Calculated properties

At the PBEsol+D3(BJ) level, rhombohedral Al2Te3 [#146] shows an average electron effective mass of 0.27 m_e.

According to DFT-r2SCAN, Li2TaNbO6 [C2] (+1% biaxial strain in the (100) plane) has an a-axis length of 5.034 Å, a lattice parameter b of 9.724 Å, a c of 5.089 Å, a density ρ of 5.222 g/cm3, a mean NN distance of 1.976 Å and a minimum first-shell distance around Li of 2.039 Å.

According to DFT-PBE, In3P2As [Imm2] (remark: doubtful) has an elastic Debye temperature θ_D of 266.6 K.

According to PET-OMAD-S+D3(BJ) (machine-learned potential), trigonal PtSnS4 [#164] ((0001) plane strained biaxially by +2%, remaining dimensions unchanged) (remark: doubtful: it relaxed to a cell whose proportions differ from the given one's by over 8%) has an elastic strain energy of 10.24 meV atom⁻¹ and an average in-plane stress (σ_xx + σ_yy)/2 (tensile > 0) of 4.308 GPa.

At the PET-OMat-S (machine-learned potential) level, hexagonal PbGe3 [#186] shows a frequency of the lowest Γ-point optical mode (negative values denote imaginary frequencies) of 26.63 cm-1.

At the PET-OMAD-S (machine-learned potential) level, TaNbN2 [P4/mmm] shows a frequency of the lowest Γ-point optical mode (negative values denote imaginary frequencies) of -272.6 cm-1.

At the PET-MAD-S 1.6 (machine-learned potential) level, trigonal AgNaF2 [#156] shows a VRH shear modulus G of 10.11 GPa, a Young's modulus E in the Hill approximation of 28.70 GPa, an elastic constant C11 of 73.60 GPa, an elastic constant C12 of 40.37 GPa, an elastic constant C13 of 54.01 GPa and an elastic constant C33 of 106.7 GPa.

According to MACE-MPA-0 (machine-learned potential), calcite-type ScBO3 [#167] has an elastic constant C44 of 64.80 GPa, a VRH Poisson's ratio of 0.285, a polycrystalline longitudinal sound velocity of 8.672 km s⁻¹, a transverse sound velocity v_t of the polycrystalline aggregate of 4.758 km s⁻¹ and an elastic Debye temperature θ_D of 725.5 K.

According to DFT-PBEsol, tetragonal NiAg [#123] (under uniaxial strain of -2.4% in the [001] direction) has an a-axis length of 2.723 Å, a c of 3.613 Å, a density ρ of 10.32 g/cm3, a mean NN distance of 2.640 Å, a minimum first-shell distance around Ni of 2.640 Å and a distance from Ni to its farthest first-shell neighbor of 2.723 Å.

According to DFT-PBE, orthorhombic Mn8La3B6 [#69] has an enthalpy of formation of -0.21 eV per atom.

At the DFT-PBE level, orthorhombic PdSi4 [#68] shows a density of states within about 0.4 eV of the Fermi energy of 0.227 states/eV per atom.

At the LAK level, Ta4WTi2C7 [Cm] (remark: doubtful: it includes the strain energy of another functional's geometry) shows an enthalpy of formation of -0.66 eV per atom.